Computed values

r2SCAN run on tetragonal GeLa2S (space group I41/amd, #141), (100) face finished: r2SCAN molecular adsorption energy of H2O = -0.81 eV